substitutional hydrogen on an oxygen site, H_O, in amorphous indium tungsten zinc oxide (In:W:Zn = 3:1:2), 12 sites able to capture electrons sampled, EF − E_CBM = 0 by HISS (remark: a learned potential made the glass; not checked against measurements; single trapped electrons weren't searched, and may be lower in hybrids) → share of sites whose stable charge is -1 67 %, share of sites whose stable charge is +1 33 %